Computed values

Task: estimate the revPBE result for Be4La2O10ScY in P1.
Answer: theoretical band gap 4.27 eV

Task: estimate the PBEsol result for MoPt in P4/mmm (remark: without LO-TO splitting).
Answer: highest-frequency Γ mode without LO–TO splitting 189 cm⁻¹